Within r2SCAN meta-GGA, Ba2LaTaO6 (C2/m) (remark: without LO-TO splitting) is found to have a top optical phonon of 784 cm⁻¹.
Within PET-OMat-S (machine-learned potential), ordered HfSi0.25Ge0.75 (Pm, #6) is found to have a transverse speed of sound in a polycrystal of 2.418 km/s and an elastic Debye temperature of 305.3 K.
Within SG4, Nb6MoZn (I4/mmm) is found to have a density of states within about 0.2 eV of the Fermi level of 1.065 states/eV per atom.
Rb2BiSbO4 (C2, #5) was studied in DFT (PBEsol), where its mean electron mass equals 0.96 electron masses.
Na3SH (Pm-3m, #221) was studied in PET-OMat-S (machine-learned potential), where its bulk modulus equals 29 GPa.
Within B3LYP, Y3CuO6 (P-1, #2) is found to have a computed band gap of 2.56 eV.
SrAgGaGe2 (I-4m2, #119) was studied in DFT (PBEsol), where its volume equals 21.1 Å³ per atom.
Pb3STe2 (Imm2, #44) (on the lattice of Hg3STe2) was studied in rev-vdW-DF2 (remark: doubtful: the cells may differ in a second way, such as a distortion that only some of them made, so their differences needn't come from the stated change), where its computed band gap equals 0.00 eV.
Within LAK, Sr2HfTe4 (Pbam, #55) is found to have a computed smallest direct gap of 0.817 eV.
LaNi3Cu2 (P6/mmm) (+2.4% biaxial strain in the (0001) plane) was studied in optB88-vdW, where its volume equals 15.6 Å³ per atom.
Within r2SCAN+D3(BJ)-ATM, Ru3As10P2 (P-1, #2) is found to have an energy of formation of -0.29 eV per atom.
Ga4BP4Sb (R3m, #160) (at 12 GPa) was studied in HSE12s, where its volume equals 18.0 Å³ per atom.
ordered NaZnGe0.5Sn0.5 (P-6m2, #187) was studied in PET-OMat-S (machine-learned potential) (remark: without LO-TO splitting), where its top optical phonon equals 202 cm⁻¹.
Within r2SCAN meta-GGA, Zn5CdTe6 (P31m, #157) is found to have a static permittivity of 10.3.
Within AM05, Ga4BAs4Sb (R3m, #160) (remark: doubtful: it includes the strain energy of another functional's geometry) is found to have an energy of formation of -0.06 eV per atom.
GeC (P42/mnm) was studied in r2SCAN meta-GGA, where its volume equals 12.5 Å³ per atom.
Within r2SCAN meta-GGA, MgSnF6 (Fm-3m, #225) (at 16 GPa) (remark: without LO-TO splitting) is found to have a top optical phonon of 802 cm⁻¹.
tetragonal SiS2 (I-42d, #122) was studied in PBE0-1/3, where its computed smallest direct gap equals 5.662 eV.
LuC3O6H3 (R3m, #160) was studied in DFT-LDA, where its energy of formation equals -1.64 eV per atom.
Within r2SCAN meta-GGA, K4TlF5 (I4) (on the lattice of Rb4TlF5) is found to have a mean distance to the nearest neighbour of 2.686 Å and a mean distance from the K site to its 6 nearest neighbours of 2.804 Å.
Within r2SCAN meta-GGA, CdGaAsO (R3m, #160) is found to have a lowest optical phonon at the zone centre (negative if imaginary) of 61.44 cm⁻¹.
Within DFT (PBEsol), HfMoSn2S8 (C2/m, #12) is found to have a lowest optical phonon at the zone centre (negative if imaginary) of -67.76 cm⁻¹.
Within DFT (PBEsol), CaAl2Se4 (I-42m, #121) is found to have a volume of 28.0 Å³ per atom.
Within DFT (PBEsol), BaMgCO3F2 (P6_3/m, #176) is found to have an elastic constant C33 of 85.79 GPa, an elastic constant C44 of 37.22 GPa, a Poisson's ratio (Hill average) of 0.287, a longitudinal speed of sound in a polycrystal of 5.024 km/s, a transverse speed of sound in a polycrystal of 2.747 km/s and an elastic Debye temperature of 395.2 K.